DFT results

compound & system & method & remark & result \\
\hline
aminated monoclinic HfO2(001), with 3.8 bridging NH2 and 3.8 bridging OH per nm² & reaction HfCl4 → HfCl3* + Cl*, 1.06 nm² cell & r2SCAN+rVV10 & not checked against measurements; the slab has a lower form & reaction energy (from the separated reactants to the adsorbed products) -1.78 eV \\
amorphous SiO2 with 4.1×10¹⁴ OH/cm² & trihydrido(trimethylamine)aluminium adsorbed on a full inhibitor layer of (dimethylamino)trimethylsilane (bound by SiMe3(NMe2) + H* → SiC3H9* + C2H7N; 2.8 per nm²), less one molecule per cell,, supercell area of 1.45 nm² & transition-state theory on ωB97M-V//r2SCAN+rVV10 & not checked against measurements; one patch of a glass that a learned potential made; the slab has a lower form; with estimated vibrations & Arrhenius activation energy of molecular desorption (250 °C) 0.56 eV; log10 of the rate constant of molecular desorption in s⁻¹ (150 °C) 9.7; log10 of the rate constant of molecular desorption in s⁻¹ (250 °C) 11.0; log10 of the rate constant of molecular desorption in s⁻¹ (350 °C) 11.8 \\
clean copper (110) surface & reaction Hf(NMe2)4 → Hf(NMe2)3* + NMe2* (Hf(NMe2)4 = tetrakis(dimethylamido)hafnium) at a full inhibitor layer of aniline (bound by aniline → C6H6N* + ½ H2; 3.7 per nm²), 1.08 nm² surface unit cell, gas-phase pressure of 10 Pa & transition-state theory on optB88-vdW//r2SCAN+rVV10 & not checked against measurements; an unconfirmed saddle; with estimated vibrations & log10 of the rate constant of the reaction from the adsorbed state in s⁻¹ (250 °C) -15.0 \\
clean tungsten (110) surface & MoCl5 adsorbed on a full inhibitor layer of benzenethiol (bound by PhSH → C6H5S* + ½ H2; 2.0 per nm²), supercell area of 1.48 nm² & r2SCAN+rVV10 & not checked against measurements; the inhibitors move aside, over an unknown barrier & molecular adsorption energy (negative if bound) -4.11 eV \\
clean ruthenium (0001) surface & reaction Ru(tmm)(CO)3 → Ru(tmm)(CO)2* + CO* (Ru(tmm)(CO)3 = tricarbonyl(trimethylenemethane)ruthenium) at a full inhibitor layer of phenol (bound by phenol → C6H5O* + ½ H2; 2.5 per nm²), 1.57 nm² surface unit cell, gas-phase pressure of 10 Pa & transition-state theory on optB88-vdW//r2SCAN+rVV10 & not checked against measurements; from a constrained structure, not a true saddle; the inhibitors move aside, over an unknown barrier; the top may be a constrained point on the way into the layer; with estimated vibrations & Arrhenius activation energy of the reaction from the adsorbed state (250 °C) 1.31 eV; log10 of the rate constant of the reaction from the adsorbed state in s⁻¹ (250 °C) -0.6; log10 of the reverse rate constant in s⁻¹ (250 °C) 4.4; log10 of the forward rate per site in s⁻¹, ignoring the reverse reaction (250 °C) -8.3 \\
TiN (100), bare & (1,3-cyclohexadiene)(p-cymene)ruthenium adsorbed on a full inhibitor layer of bis(dimethylamino)dimethylsilane (bound by SiMe2(NMe2)2 → SiC4H12N* + C2H6N*; 1.1 per nm²), less one molecule per cell,, 1.78 nm² surface unit cell, gas-phase pressure of 10 Pa & transition-state theory on optB88-vdW//r2SCAN+rVV10 & not checked against measurements; with estimated vibrations & log10 of the equilibrium fractional coverage by the intact molecule, ignoring reactions (250 °C) -1.6 \\
bare Mo(110) & reaction C5H14NSi* → CH2* + C4H12NSi* at a full inhibitor layer of (dimethylamino)trimethylsilane (bound by SiMe3(NMe2) → SiC5H14N* + ½ H2; 2.0 per nm²), 1.54 nm² cell & rev-vdW-DF2//r2SCAN+rVV10 & r2SCAN+rVV10 missed its lab check on layers' densities and losses; the products may lie far above their lowest places & reaction energy (to the adsorbed products) -0.27 eV \\